Calculated properties

With HSE06, we obtain for the complex formed by aluminum-site lithium and nitrogen-site sulfur in AlN (charge +2, spin 3/2, about C3v symmetry, nucleus: Al with 4 N at 1.87 to 1.89 Å, 1.89 Å from the atom with the most spin, mean of 6 alike) (remark: the ground state is unsure; the isotropic part lacks core polarization) an isotropic ²⁷Al hyperfine coupling a of -9.22 MHz and an axial ²⁷Al hyperfine coupling b (A∥ = a + 2b) of 0.29 MHz.